Calculated properties

We ran a photodiode's simulation (drift-diffusion, with HSE06's gap and AMSET on r2SCAN's bands) on BaAl2Se4 [Cccm] and found that its photodiode bandwidth is 4.20 GHz, its bandwidth-efficiency product is 4.20 GHz, its saturation current density is 343.8 A/cm² and its quantum efficiency at 213 nm is 100 %.
We ran a photodiode's simulation (drift-diffusion, with HSE06's gap and AMSET on r2SCAN's bands) on BaIn2Te4 [Cccm] and found that its photodiode bandwidth is 1.06 GHz, its bandwidth-efficiency product is 0.01 GHz, its saturation current density is 194.9 A/cm² and its quantum efficiency at 670 nm is 1 %.
When As$_{16}$S$_{17}$ [P1] (wavelength: 355, thickness: 2000, diameter: 50, bias: 3, gap: HSE06, bands: semilocal) is calculated with a photodiode's simulation (drift-diffusion, with HSE06's gap and AMSET on r2SCAN's bands) (remark: without piezoelectric scattering), the photodiode bandwidth is 0.84 GHz, the bandwidth-efficiency product is 0.84 GHz and the saturation current density is 26.4 A/cm².
We ran a photodiode's simulation (drift-diffusion from r2SCAN+rVV10 and HSE06, with an input set by hand) on pyrite-type tin(IV) oxide [Pa$\bar{3}$] (wavelength: 248, thickness: 2000, diameter: 50, bias: 3, gap: HSE06, bands: semilocal, shift: 1.9) (remark: with an input set by hand) and found that its photodiode bandwidth is 7.99 GHz, its quantum efficiency at 248 nm is 100 %, its bandwidth-efficiency product is 7.99 GHz and its saturation current density is 1186.8 A/cm².
When KSc(SO$_4$)$_2$ [C2/m] (wavelength: 160, thickness: 2000, diameter: 80, bias: 5, gap: HSE06, bands: semilocal) is calculated with a photodiode's simulation (drift-diffusion, with HSE06's gap and AMSET on r2SCAN's bands), the photodiode bandwidth is 0.17 GHz, the quantum efficiency at 160 nm is 100 %, the bandwidth-efficiency product is 0.17 GHz and the saturation current density is 13.0 A/cm².
We ran a photodiode's simulation (drift-diffusion, with HSE06's gap and AMSET on r2SCAN's bands) on Sr$_2$Ag$_5$ScS$_6$ [C2/m] and found that its photodiode bandwidth is 1.18 GHz, its bandwidth-efficiency product is 1.18 GHz, its saturation current density is 125.0 A/cm² and its quantum efficiency at 355 nm is 100 %.
We ran a photodiode's simulation (drift-diffusion, with HSE06's gap and AMSET on r2SCAN's bands) on ilmenite-type ZnSnO3 [R-3] (remark: for evenly absorbed light, since the calculation absorbs none) and found that its photodiode bandwidth is 5.74 GHz and its saturation current density is 3050.5 A/cm².
We ran a photodiode's simulation (drift-diffusion, with HSE06's gap and AMSET on r2SCAN's bands) on dicalcium stannate (Ca$_2$SnO$_4$) [Pbam] and found that its photodiode bandwidth is 6.25 GHz, its bandwidth-efficiency product is 6.25 GHz, its saturation current density is 482.5 A/cm² and its quantum efficiency at 193 nm is 100 %.
We ran a photodiode's simulation (drift-diffusion, with HSE06's gap and AMSET on r2SCAN's bands) on Ag$_4$Bi$_2$O$_5$ [Pnna] and found that its photodiode bandwidth is 0.35 GHz, its bandwidth-efficiency product is 0.35 GHz, its saturation current density is 27.3 A/cm² and its quantum efficiency at 248 nm is 100 %.
We ran a photodiode's simulation (drift-diffusion, with HSE06's gap and AMSET on r2SCAN's bands) on ZnGa2TeSe3 [P2/m] (wavelength: 980, thickness: 1500, diameter: 30, bias: 3, gap: HSE06, bands: semilocal) and found that its photodiode bandwidth is 2.74 GHz, its quantum efficiency at 980 nm is 28 %, its bandwidth-efficiency product is 0.76 GHz and its saturation current density is 625.4 A/cm².
When trisodium orthovanadate (Na$_3$VO$_4$) [Pmn2$_1$] is calculated with a photodiode's simulation (drift-diffusion, with HSE06's gap and AMSET on r2SCAN's bands), the photodiode bandwidth is 0.04 GHz, the bandwidth-efficiency product is 0.04 GHz, the saturation current density is 2.53 A/cm² and the quantum efficiency at 193 nm is 100 %.
We ran a photodiode's simulation (drift-diffusion, with HSE06's gap and carriers and r2SCAN+rVV10's spectrum) on SrAu$_2$GeSe$_4$ [I222] and found that its photodiode bandwidth is 1.98 GHz, its bandwidth-efficiency product is 0.25 GHz, its saturation current density is 488.3 A/cm² and its quantum efficiency at 850 nm is 13 %.
When InAlSeS2 [Cc] (wavelength: 193, thickness: 2000, diameter: 80, bias: 5, gap: HSE06, bands: semilocal) is calculated with a photodiode's simulation (drift-diffusion, with HSE06's gap and AMSET on r2SCAN's bands), the photodiode bandwidth is 3.84 GHz, the quantum efficiency at 193 nm is 100 %, the bandwidth-efficiency product is 3.84 GHz and the saturation current density is 218.7 A/cm².
We ran a photodiode's simulation (drift-diffusion from r2SCAN and HSE06, with an input set by hand) on Y$_3$Si$_6$N$_{11}$ [P4bm] (wavelength: 193, thickness: 2000, diameter: 50, bias: 3, gap: HSE06, bands: semilocal, electron mobility: 20) (remark: with an input set by hand) and found that its photodiode bandwidth is 1.36 GHz, its quantum efficiency at 193 nm is 100 %, its bandwidth-efficiency product is 1.36 GHz and its saturation current density is 122.5 A/cm².
When BiMgO$_3$ [R3] is calculated with a photodiode's simulation (drift-diffusion, with HSE06's gap and AMSET on r2SCAN's bands), the photodiode bandwidth is 0.60 GHz, the bandwidth-efficiency product is 0.01 GHz, the saturation current density is 218.1 A/cm² and the quantum efficiency at 355 nm is 1 %.
When stannic sulfide (SnS$_2$) [P2$_1$/c] is calculated with a photodiode's simulation (drift-diffusion, with HSE06's gap and AMSET on r2SCAN's bands), the photodiode bandwidth is 5.77 GHz, the bandwidth-efficiency product is 5.77 GHz, the saturation current density is 384.6 A/cm² and the quantum efficiency at 213 nm is 100 %.